DFT results

Task: estimate the DFT-PBEsol result for La₂TiN₂Se₂ (I4/mmm) (remark: doubtful: the gap is so narrow that the bands may be crossed or inverted).
Answer: calculated energy band gap 0.11 eV

Task: estimate the MACE-MPA-0 (machine-learned potential) result for Hf₂MoPb (P4/mmm).
Answer: mean atomic volume 20.7 Å³ per atom

Q: What does HSE06+D3(BJ) give for C₇H₉NO₆S (P1̄) (at 0.5 GPa)?
A: The calculated energy band gap is 4.23 eV.

Q: What does PET-MAD-S 1.6 (machine-learned potential) give for La4Zn4SiGe3 (C2)?
A: The mean atomic volume is 23.0 Å³ per atom.

Task: estimate the DFT-PBEsol result for Pt₅Cu₇ (Cmmm) (on the lattice of Ni5Cu7).
Answer: mean NN distance 2.395 Å and average distance from the Pt site to its 12 nearest neighbors 2.514 Å

Task: estimate the r2SCAN+D3(BJ) result for COTe (R3m) (+1% uniaxial strain along [11-20]) (remark: doubtful).
Answer: harmonic mean of the directional hole effective masses 1.529 m_e

Task: estimate the DFT-PBEsol result for SrPdFeP2 (F222) (on the lattice of SrPdFeAs2).
Answer: mean NN distance 2.569 Å and average distance from the P site to its 4 nearest neighbors 2.371 Å

Q: What does hybrid DFT (HSE06) give for Y₂ScInN₄ (Cmmm)?
A: The mean atomic volume is 13.3 Å³ per atom.